DFT results

Compound; System; Functional; Remark; log10 of the uptake selectivity for Ru(0001) over HfO2 (ratio of rates) at 150 °C; log10 of the uptake selectivity for Ru(0001) over HfO2 (ratio of rates) at 250 °C
bare Ru(0001) vs. a-HfO2 (6.7 OH/nm²); "initial uptake of tetrakis(dimethylamido)hafnium after the inhibitor iodoethane (100 Pa; a full layer wherever it stays), partial pressure of the precursor: 10 Pa"; transition-state theory on optB88-vdW//r²SCAN+rVV10 (no better than guessing on published processes); "r2SCAN+rVV10 missed its lab check on sticking probabilities; first steps on ideal surfaces, not a film's selectivity; one patch of a glass that a learned potential made; this approach missed its lab check on selectivity; uptake on HfO2 may be too high; uptake on Ru(0001) may be too high"; -6.7; -7.4